bixbyite In2O3, zirconium-on-indium substitution neighboring interstitial oxygen, charge 0, spin 1/2, on the In site with 6 O at a mean 2.19 Å, about C1 symmetry, nucleus: In with 6 O at 2.09 to 2.22 Å, 3.8 Å from the atom with the most spin / HSE (remark: this charge is never the stable one; the isotropic part lacks core polarization) / A(¹¹⁵In) principal value (smallest in magnitude): -36.6 MHz / ¹¹⁵In A-tensor principal component (middle in magnitude): -45.6 MHz / ¹¹⁵In hyperfine A-tensor eigenvalue with the largest absolute value: -45.7 MHz
zinc-blende InP (space group F-43m), oxygen-on-phosphorus substitution neighboring a sulfur-on-phosphorus substitution, charge +1, spin 1/2, about Cs symmetry, nucleus: In with 1 O at 2.31 Å, 2 P at 2.58 Å and 1 S at 2.72 Å, with the most spin / HSE (remark: this charge is never the stable one; the isotropic part lacks core polarization) / A(¹¹⁵In) principal value (smallest in magnitude): 2152 MHz / ¹¹⁵In A-tensor principal component (middle in magnitude): 2155 MHz / ¹¹⁵In hyperfine A-tensor eigenvalue with the largest absolute value: 2241 MHz
InGaZnO4 (space group P2/m), lithium-on-zinc substitution neighboring a tungsten-on-indium substitution, Ga and Zn ordered in rows, charge +1, spin 1/2, on the In site with 6 O at a mean 2.19 Å, about C1 symmetry, nucleus: In with 6 O at 2.14 to 2.26 Å, 3.34 Å from the atom with the most spin / HSE (remark: sensitive to the k-mesh; the isotropic part lacks core polarization) / A(¹¹⁵In) principal value (smallest in magnitude): 374 MHz / ¹¹⁵In A-tensor principal component (middle in magnitude): 376 MHz / ¹¹⁵In hyperfine A-tensor eigenvalue with the largest absolute value: 392 MHz